| Compound | Space group | Case | Functional | Remark | Result |
|---|---|---|---|---|---|
| Zr4PdNi | No. 97 | - | HSE12 | - | volume 19.2 Å³ per atom |
| Pd2GeS6 | No. 12 | - | DFT (PBEsol) | - | computed smallest direct gap 0.763 eV |
| Y2Fe2In | No. 65 | +0.8% equibiaxial strain in (010) | r²SCAN+rVV10 | - | computed band gap 0.00 eV |
| SbAs7O12 | No. 1 | - | HSE06+D3(BJ) | doubtful | hole mass (harmonic mean over directions) 1.880 m_e |